Crystal, Case, Method, Remark, Result
V_O–H complex near the a-Al2O3/a-InGa3Zn2O8 interface, "depth in a-Al2O3 = 5.2 Å, relative to interface 1", DFT-HSE06, one site in one model; the passivant doesn't stay bonded at the defect; this method missed its lab check, transition level above valence band of amorphous InGa3Zn2O8 (+3/+1) 2.57 eV
nitrogen on the oxygen site near the interface of a-HfO2 on a-InGa3Zn2O8, "depth in a-InGa3Zn2O8 = 6.4 Å, relative to interface 1", DFT-HSE06, one site in one model; this method missed its lab check, transition level above valence band of amorphous InGa3Zn2O8 (+1/0) 1.62 eV; transition level above valence band of amorphous InGa3Zn2O8 (0/-1) 1.75 eV